Computed values

1. fluorinated (-111) face of monoclinic-phase HfO2 carrying 18.3 fluorine atoms per square nanometer, C atom (bonded to 3 H and N; one of 6 alike) of intact adsorbed ZrCp(NMe2)3, coverage 0.76 × 10¹⁴ cm⁻²: HSE06 ΔSCF on r2SCAN+rVV10 geometries (remark: its lab check passed, but had no case like this; the surface is metastable, as it has a lower form; partly dissociated, with a bond stretched by over 18%; a bond of the surface opens) C 1s binding energy (referenced to the vacuum level of the adsorbate-free surface, calibrated to one measured line) 292.30 eV